Calculated properties

DFT (PBEsol) gives the (11-20) facet of Ti4CrAlN2 [No. 187] (film 7.3 angstroms in thickness) a magnetization M of 0.0 Bohr magnetons per atom. HISS gives Sc3PdGe3 [No. 12] a theoretical bandgap energy of 0.0 eV. mBEEF gives Pt substituting for Ir in MgIrP [P21/c] (25% Pt) a density of states within about 0.4 eV of the Fermi energy of 0.243 states/eV per atom. DFT (r2SCAN) predicts that W2Mo2Ru10AgIr [No. 44] has a mean separation ⟨d⟩ between iridium and its 12 closest neighbors of 2.707 Å. DFT (r2SCAN) gives a neutral Au vacancy (10-fold site) in Au4Ag7 [P-6m2] (33-atom cell, Au-rich) a formation energy of 0.8 eV. rev-vdW-DF2 gives TaW3S2Se6 [No. 187] (remark: doubtful: it includes the strain energy of another functional's geometry) a formation energy from the elements of -0.7 eV per atom. DFT (PBEsol) predicts that a neutral vacancy on the sulfur sublattice in CsIrS2 [No. 194] (32-atom supercell) has a theoretical widest band gap in the vicinity of the Fermi level of 0.888 eV and a theoretical energy separation between the highest filled and lowest empty states of 0.888 eV. DFT (PBEsol) gives IrAg2CuAl4 [No. 156] a theoretical bandgap energy of 0.0 eV.